Calculations on the reaction Ru(CH3)(Cp)* → Ru(Cp)* + CH3* on Ru(0001) with RPBE//rev-vdW-DF2 (remark: this method puts whole depositions too far uphill) yield a reaction energy (each species adsorbed separately) of -0.91 eV.

With r²SCAN+rVV10//rev-vdW-DF2, we obtain for the reaction Mo((CH3)3CN)2(N(CH3)2)2* + O* → Mo((CH3)3CN)2(CH3NCH2)(N(CH3)2)* + OH* on Mo(321) (remark: this method puts whole depositions too far uphill) a reaction energy (each species adsorbed separately) of -0.79 eV.